First-principles data

Calculations on the band of the rock of CH3 bonded to N (the 3rd highest in wavenumber of 3 such; one mode per cell) at the reacting site after the step SiMe3(NMe2) → SiMe3* + NMe2* on bare GaN(10-10) surface with no adsorbates (slab model with a cell area of 1.0 nm²) with PBEsol (remark: not checked against measurements; the product may have lower forms) yield an infrared intensity per cell for polarization perpendicular to the surface of 0.0 km/mol. Calculations on a C atom (in C8H13Pt; bonded to 3 C and Pt) of the adsorbed product of the step Pt(MeCp)Me3 → Pt(MeCp)Me2* + Me* on Al(111) (clean surface) (surface coverage 0.91 nm⁻²) with r2SCAN on r2SCAN+rVV10 geometries (remark: the product may have lower forms) yield a Bader charge on C in the ground state of -0.07 e.